According to r2SCAN meta-GGA, IrHoSi [Pnma, orthorhombic] has an elastic constant (C44) of 112 GPa, an elastic constant (C55) of 90.8 GPa and an elastic constant (C66) of 95.0 GPa. According to HSE06 hybrid DFT, RbGd2F7 [Cmmm] has a calculated least direct gap of 8.48 eV. According to r2SCAN meta-GGA, Sr2Rh3PtSn4 [P-4m2] has a nearest neighbours (Rh–Sn) of 2.62 Å, a nearest neighbours (Pt–Sn) of 2.66 Å and a nearest neighbours (Sr–Rh) of 3.46 Å. At the r2SCAN+rVV10 level, C$_{15}$H$_{17}$FeI$_{2}$N$_{2}$O$_{3}$ [P$\bar{1}$, triclinic] shows an energy of formation of -0.2 eV per atom.